First-principles data

With r²SCAN+rVV10, we obtain for a freestanding Hf0.5Zr0.5O2 membrane with (101) faces and 3 cation layers, derived from the tetragonal P42/nmc polymorph (indices defined for lattice constants 3.6, 3.6, 5.2 Å, hafnium and zirconium occupying alternate planes, double-sided adsorption with 4 H2O per side in a 45 Å² cell) (remark: not checked against measurements; it may have no barrier to the lower form; only metastable) a surface stress fxx (x along the 7.16 Å cell edge, tensile > 0) of -1.35 N/m, a τ⊥ (surface stress normal to the 7.16 Å cell edge, tension positive) of 1.13 N/m and an absolute value of the shear surface stress τxy with x parallel to the 7.16 Å lattice vector of 0.00 N/m.